compound	space group	theory	remark	effective mass of electrons [m0]
Pb$_{3}$CdTe$_{4}$ (lead cadmium telluride)	C2/m, no. 12	TASK	-	0.18
InGaAl2O6	R3m	r²SCAN	-	0.33
Cd3HgSe2STe	Cm	HSE03	-	0.08
Na$_{2}$LiI$_{3}$Br$_{6}$	C2/m, no. 12	BLYP	-	0.43
Pb4CdS3Se2	I4mm	HSE06	-	0.21
MgIn$_{2}$Te$_{4}$ (magnesium indium telluride)	I4/m, no. 87	mBEEF	-	0.30
HfSnPtS$_{6}$ (hafnium tin platinum sulfide)	P3m1, no. 156	LDA	-	0.49
Ba$_{4}$RhAsCl$_{2}$	P2/m, no. 10	GGA-PBEsol	-	0.45
LiLuS$_{2}$ (lithium lutetium sulfide)	R-3m, no. 166	mTASK	-	0.42
LiH$_{2}$I	Pmmn, no. 59	PBEsol+D3(BJ)	doubtful	0.77
NaCuS (sodium copper sulfide)	P-6m2, no. 187	LDA	doubtful: the gap is so narrow that the bands may be inverted	0.10
Hg$_{3}$Zn$_{3}$SeS$_{3}$Te$_{2}$	Cm, no. 8	r²SCAN	-	0.06